monoclinic ordered Ga0.125Al0.875N [Cm, No. 8]
functional: r2SCAN shifted to the HSE06 gap
refractive index at 589 nm for light polarized along b: 2.04
refractive index at 589 nm normal to the ab plane: 2.04
n (E ∥ a, λ = 589 nm): 2.08

orthorhombic CuLuCaSe3 [Cmcm, No. 63]
functional: r2SCAN shifted to the HSE06 gap
n (E ∥ a, λ = 589 nm): 2.86
refractive index at 589 nm for light polarized along b: 2.80
refractive index for 589 nm light polarised parallel to the c-axis: 2.84

orthorhombic MnSrF4 [Cmc21, No. 36]
functional: r2SCAN+U shifted to the HSE06 gap
n (E ∥ a, λ = 589 nm): 1.50
refractive index at 589 nm for light polarized along b: 1.48
refractive index for 589 nm light polarised parallel to the c-axis: 1.49

Ca2Mg2As2O [I4/mmm]
functional: r2SCAN shifted to the HSE06 gap
refractive index perpendicular to the c axis at 589 nm: 3.24
refractive index for 589 nm light polarised parallel to the c-axis: 2.97

monoclinic RuAsTe [P21, No. 4]
functional: r2SCAN shifted to the HSE06 gap
refractive index at 589 nm for light polarized along b: 4.92
refractive index n at 49° from [100] (λ = 589 nm): 4.95
589 nm refractive index for polarization 26° off the c-axis: 5.18

triclinic RuHgF6 [P-1, No. 2]
functional: r2SCAN shifted to the HSE06 gap
refractive index n at 38° from [100] (λ = 589 nm): 1.91
n (λ = 589 nm, E at 34° to b): 2.04
589 nm refractive index for polarization 38° off the c-axis: 2.68

trigonal ordered Ba0.5Sr0.5SO4 [P-3m1, No. 164]
functional: r2SCAN shifted to the HSE06 gap
refractive index perpendicular to the c axis at 589 nm: 1.56
refractive index for 589 nm light polarised parallel to the c-axis: 1.58

monoclinic TmSmRb2S4 [P2/m, No. 10]
functional: r2SCAN+rVV10 shifted to the HSE06 gap
refractive index at 589 nm normal to the ab plane: 2.18
refractive index at 589 nm for light polarized along b: 2.29
n (E ∥ a, λ = 589 nm): 2.30

orthorhombic Al2Fe [Fddd, No. 70]
functional: r2SCAN shifted to the HSE06 gap
n (E ∥ a, λ = 589 nm): 4.75
refractive index at 589 nm for light polarized along b: 5.37
refractive index for 589 nm light polarised parallel to the c-axis: 4.95
experiment: Al2Fe (P-1): refractive index 1.8 (at 505 nm, interference layer reflectometry)

monoclinic BaNa4Si2Se6 [C2, No. 5]
functional: r2SCAN+rVV10 shifted to the HSE06 gap
refractive index at 589 nm normal to the ab plane: 2.21
n (E ∥ a, λ = 589 nm): 2.33
refractive index at 589 nm for light polarized along b: 2.34

monoclinic Ba3B2Se6 [C2/m, No. 12]
functional: r2SCAN+rVV10 shifted to the HSE06 gap
refractive index n at 27° from [100] (λ = 589 nm): 2.18
589 nm refractive index for polarization 16° off the c-axis: 2.53
refractive index at 589 nm for light polarized along b: 2.56

orthorhombic CrI2
functional: r2SCAN+U+rVV10 shifted to the HSE06 gap
n (E ∥ a, λ = 589 nm): 2.38
refractive index at 589 nm for light polarized along b: 2.24
refractive index for 589 nm light polarised parallel to the c-axis: 2.25

orthorhombic LuLiCs2As2 [Ibam, No. 72]
functional: r2SCAN+rVV10 shifted to the HSE06 gap
n (E ∥ a, λ = 589 nm): 2.75
refractive index at 589 nm for light polarized along b: 2.76
refractive index for 589 nm light polarised parallel to the c-axis: 2.98

Cs5Br2Cl3 [C2/m]
functional: r2SCAN+rVV10 shifted to the HSE06 gap
refractive index at 589 nm for light polarized along b: 1.61
589 nm refractive index for polarization 52° off the c-axis: 1.62
refractive index n at 15° from [100] (λ = 589 nm): 1.63

Ca6N3HI2 [P-3m1]
functional: r2SCAN shifted to the HSE06 gap
refractive index perpendicular to the c axis at 589 nm: 2.31
refractive index for 589 nm light polarised parallel to the c-axis: 2.39

monoclinic RuSc2Na2O6 [C2/m, No. 12]
functional: r2SCAN shifted to the HSE06 gap
RI at 589 nm (close to the ab-plane normal): 1.90
refractive index n at 5° from [100] (λ = 589 nm): 2.11
n (λ = 589 nm, E at 5° to b): 2.24